r2SCAN molecular dynamics gives one impact of a neutral 25 eV Kr atom on initially clean Si(100)-p(2×2) buckled-dimer surface with F at a coverage of 13.5 × 10¹⁴ cm⁻² (normal impact, aimed 0.1 Å from the top Si atom, perpendicular distances of the path 1.30 Å to F 0.8 Å above the top and 1.50 Å to F 0.6 Å above the top, slab temperature 0 K, depth zero at the host's highest atom, positive into the slab, negative above) (remark: one trajectory, not a mean) a projectile kinetic energy at 1.3 fs of 25.03 eV, a projectile kinetic energy at 9.8 fs of 24.84 eV, a projectile kinetic energy at 18.5 fs of 23.15 eV, a projectile kinetic energy at 27.9 fs of 16.16 eV, a projectile kinetic energy at 34.7 fs of 7.94 eV and a projectile kinetic energy at 46 fs of 1.53 eV.